1. FeCo2Ni [#65], -0.5% biaxial strain in the (001) plane: LDA near-Fermi-level density of states (DOS, window half-width ≈ 0.2 eV) 0.931 states/eV per atom, average v_F 2.968 10⁵ m/s, spin polarization ratio near the Fermi energy -68.83 %, max. atomic spin moment m_s 2.694 Bohr magnetons
2. MoCoSi4 [R-3m], at 10 GPa: r2SCAN near-Fermi-level density of states (DOS, window half-width ≈ 0.2 eV) 0.327 states/eV per atom
3. TiNbN2 [#123]: AM05 near-Fermi-level density of states (DOS, window half-width ≈ 0.2 eV) 0.479 states/eV per atom, average v_F 7.455 10⁵ m/s
4. ScB3N4 [#44]: PBE+D3(BJ) near-Fermi-level density of states (DOS, window half-width ≈ 0.2 eV) 0.194 states/eV per atom
5. W3Nb [#10]: revTPSS near-Fermi-level density of states (DOS, window half-width ≈ 0.2 eV) 0.370 states/eV per atom, average v_F 7.696 10⁵ m/s
6. TaNbC2 [#51], on the lattice of TaNbN2: PBE near-Fermi-level density of states (DOS, window half-width ≈ 0.2 eV) 0.488 states/eV per atom
7. HfAgGe [#189], at 2 GPa: AM05 near-Fermi-level density of states (DOS, window half-width ≈ 0.2 eV) 0.618 states/eV per atom
8. PtPdSi2 [#31], +3.38% shear strain between [001] and [100]: RPBE near-Fermi-level density of states (DOS, window half-width ≈ 0.2 eV) 0.239 states/eV per atom
9. HfZr3C2N2 [#8], -1.5% biaxial strain in the (001) plane: LDA (remark: doubtful: the k-mesh, or the interpolation on it, may be too coarse) near-Fermi-level density of states (DOS, window half-width ≈ 0.2 eV) 0.248 states/eV per atom
10. MoVN2 [#123], on the lattice of ZrVN2: WC near-Fermi-level density of states (DOS, window half-width ≈ 0.2 eV) 0.915 states/eV per atom, average v_F 3.273 10⁵ m/s
11. TiMoS2Te2 [#187], +1% biaxial strain in the (0001) plane: rev-vdW-DF2 near-Fermi-level density of states (DOS, window half-width ≈ 0.2 eV) 0.706 states/eV per atom, total energy per atom referenced to zero strain 1.496 meV per atom, mean in-plane normal stress in the tension-positive convention 1.039 GPa
12. EuNi2Ge2 [I4/mmm]: revPBE (remark: doubtful) near-Fermi-level density of states (DOS, window half-width ≈ 0.2 eV) 1.285 states/eV per atom, spin polarization ratio near the Fermi energy 43.97 %